First-principles data

GeSb2Te4 (space group R3m), sheet, 2 layers
functional: r²SCAN+rVV10
remark: doubtful
VBM depth below vacuum: 5.2 eV

B2NP(11-20) surface (space group R3m), 5.8 Å thick layer
functional: LDA
VBM depth below vacuum: 5.5 eV

MgO(1 1 0) surface (space group Fm-3m), 19.3 Å thick layer
functional: LDA
VBM depth below vacuum: 4.9 eV
measured: MgO (Fm-3m): ionisation energy = 6.7 eV (MIES)

In2PSb (space group R3m), (11-20) surface, 6.5 Å film
functional: PBE
VBM depth below vacuum: 4.7 eV

Li2SiO3(1 1 0) surface (space group Cmc2_1), 14.0 Å thick layer
functional: PBEsol+D3
VBM depth below vacuum: 5.7 eV

Pb3C2Ge (space group P3m1), (11-20) surface, 4.0 Å film
functional: PBE+D3
VBM depth below vacuum: 4.5 eV

SiC3(11-20) surface (space group R3m), 4.2 Å thick layer
functional: PBE+rVV10L
VBM depth below vacuum: 4.7 eV

BaSrO2 (space group P4/mmm), (110) surface, 8.2 Å film
functional: PBE+rVV10L
VBM depth below vacuum: 3.1 eV

ordered InSe0.5S0.5 (space group Pm), nanosheet, 1-layer
functional: rev-vdW-DF2
VBM depth below vacuum: 6.3 eV

CdCl2 (space group R-3m), nanosheet, 1-layer
functional: PBE+D3(BJ)
VBM depth below vacuum: 8.0 eV

YScInN3 (space group Imm2), (010) surface, 9.5 Å film
functional: PW91
VBM depth below vacuum: 3.7 eV

InAl2AsSb2 (space group P3m1), (11-20) surface, 4.4 Å film
functional: HSE06
VBM depth below vacuum: 5.6 eV